VAl2Br8 (C2/c) was studied in r2SCAN+U+rVV10, where its V quadrupolar coupling magnitude equals 0.707 MHz and its highest nuclear quadrupole resonance frequency of vanadium equals 0.151 MHz.
Within DFT (r2SCAN), La6Mg23 (Fm-3m) is found to have a 5d-projected electron count per La site in the occupied bands of 2.8, an occupied La 5d band centre relative to EF of -1.09 eV, a 4f-projected electron count per La site in the occupied bands of 0.1 and an occupied La 4f band centre relative to EF of -0.71 eV.
HoAgCs2Cl6 (Fm-3m) was studied in hybrid DFT (HSE06) (remark: 4f levels left out), where its calculated E_gap equals 5.33 eV.
IrRb2Br2Cl4 (I4/mmm) was studied in r2SCAN+rVV10, where its on-site magnetic moment m_Ir equals 0.50 μ_B, its on-site magnetic moment m_Br equals 0.07 μ_B and its on-site magnetic moment m_Cl equals 0.03 μ_B.
VCrRbI6 (P312) was studied in r2SCAN+U+rVV10, where its Vzz at the Rb nucleus equals -2.83 ×10²¹ V/m², its Rb-site field-gradient asymmetry parameter equals 0.00, its Rb quadrupolar coupling magnitude equals 9.15 MHz, its highest nuclear quadrupole resonance frequency of rubidium equals 4.58 MHz, its Vzz at the Cr nucleus equals 0.23 ×10²¹ V/m² and its Cr-site field-gradient asymmetry parameter equals 0.00.
Within r2SCAN+rVV10, Rb3NbPo2Se2 (Fmm2) is found to have a m*_DOS (electrons) of 1.1 m_0, a conduction band effective density of states Nc at 300 K of 3e+19 per cm³, an energy difference between the first and second conduction bands of 0.11 eV, an effective mass of holes of 0.92 m_0, an effective hole mass for density of states calculations of 1.2 m_0 and a 300 K effective density of valence-band states NV of 3.3e+19 per cm³.
Within DFT (r2SCAN), Fe3CoPd4 (C2/m) is found to have a cell volume per atom of 13.6 Å3/atom.
Within DFT (r2SCAN), HfTaW4 (F-43m) is found to have an imaginary part of the interband dielectric function at 0.5 eV of 12, an imaginary part of the interband dielectric function at 0.75 eV of 13, an imaginary part of the interband dielectric function at 1 eV of 15, an imaginary part of the interband dielectric function at 1.25 eV of 16, an imaginary part of the interband dielectric function at 1.5 eV of 26 and an imaginary part of the interband dielectric function at 2 eV of 33.
Within DFT (r2SCAN), SnNi2LaP (P4/nmm) is found to have a ΔHf of -0.78 eV/atom.
BiSnPd2 (Pbcm) was studied in DFT (r2SCAN), where its calculated E_gap equals 0.00 eV.
Within DFT (r2SCAN), Sc8Ru2Pd (Imm2) is found to have a N(EF) of 1.09 per eV per atom.
Within r2SCAN shifted to the HSE06 gap + spin-orbit coupling, Cs3(B12H12)At (R-3m) is found to have a static index of refraction (electronic only) of 1.79, a high-frequency relative permittivity of 3.20, an index of refraction n for 589 nm light of 1.83, a zero-frequency electronic birefringence Δn(0) of 0.008, a birefringence value (Δn) at λ = 589 nm of 0.010 and a constringence of 32.